Calculated properties

| Formula | Space group | System | Functional | Shortest phosphorus-carbon distance [Å] | Distance from P to the nearest ideal Ta lattice site (vacant) [Å] |
|---|---|---|---|---|---|
| TaC | Fm-3m | P trapped at a vacancy of Ta, P coordinated by 3 C | r²SCAN | 1.85 | 0.44 |